{"formula": "Ba2Ga2Mg3", "sg": "C2/m, No. 12", "xc": "DFT-r2SCAN", "volume-specific absorption cross-section σ_abs/V of a small sphere in H₂O (400–700 nm) [μm²/μm³]": 17, "volume-specific absorption cross-section σ_abs/V of a small sphere in H₂O (700–1350 nm) [μm²/μm³]": 6.6}
{"formula": "C9H9N3O5", "sg": "P-1, No. 2", "xc": "r²SCAN+rVV10", "electron effective mass [mₑ]": 3.90}
{"formula": "In6Pt3Sr", "sg": "P21/m, No. 11", "xc": "DFT-r2SCAN", "mean Sr Bader volume [Å3]": 20.5, "mean Pt Bader volume [Å3]": 27.0, "mean In Bader volume [Å3]": 22.1}
{"formula": "I8TeTl2", "sg": "C2/m, No. 12", "xc": "r²SCAN+rVV10", "cell volume per atom [Å³/atom]": 43}
{"formula": "MnPtZn4", "sg": "P21/m, No. 11", "xc": "DFT-r2SCAN", "EFG V_zz (Mn) [×10²¹ V/m²]": -5.46, "asymmetry parameter η of the Mn EFG tensor": 0.12, "modulus of the manganese nuclear quadrupole coupling e²Qq/h [MHz]": 43.6, "highest NQR transition frequency for Mn [MHz]": 13.0}
{"formula": "AuBr4I3K8", "sg": "R-3m, No. 166", "xc": "r²SCAN+rVV10", "K 3p electron count per atom (filled states)": 6.0, "occupied K 3p band centre relative to the VBM [eV]": -12.53, "Au 5d electron count per atom (filled states)": 10, "occupied Au 5d band centre relative to the VBM [eV]": -0.87, "I 5p electron count per atom (filled states)": 5.7, "occupied I 5p band centre relative to the VBM [eV]": -0.94}
{"formula": "C4NbTaTi2", "sg": "P2/m, No. 10", "xc": "DFT-r2SCAN", "lightness (L*)": 64, "a*": 2, "b*": -9, "CIELAB chroma": 9}
{"formula": "Ir3La2RhSi4", "sg": "P-4m2, No. 115", "xc": "DFT-r2SCAN", "remark": "metallic, and in good metals electrons carry most of the heat", "K/G": 2.57, "longitudinal speed of sound [km s⁻¹]": 5.06, "transverse elastic wave velocity v_t [km s⁻¹]": 2.56, "mean acoustic wave velocity [km s⁻¹]": 2.87, "Debye temperature [K]": 329, "minimal lattice thermal conductivity (k_min) [W/(m·K)]": 0.84}
{"formula": "IO2RaSb", "sg": "Cmcm, No. 63", "xc": "r²SCAN+rVV10", "E_form [eV per atom]": -2.0}
{"formula": "Bi2HfPd9", "sg": "P4/mmm, No. 123", "xc": "DFT-r2SCAN", "Bi 6p electron count per atom (filled states)": 3.0, "DOS-weighted average of E − E_F over occupied Bi 6p states [eV]": -4.57}
{"formula": "InRh2Te", "sg": "P21/c, No. 14", "xc": "DFT-r2SCAN", "Rh 4d electron count per atom (filled states)": 8.4, "DOS-weighted average of E − E_F over occupied Rh 4d states [eV]": -2.46, "In 5s electron count per atom (filled states)": 1.2, "DOS-weighted average of E − E_F over occupied In 5s states [eV]": -5.69, "In 5p electron count per atom (filled states)": 1.9, "DOS-weighted average of E − E_F over occupied In 5p states [eV]": -3.15}
{"formula": "La5Mg2Sc", "sg": "I4/mmm, No. 139", "xc": "DFT-r2SCAN", "density [g/cm^3]": 4.99}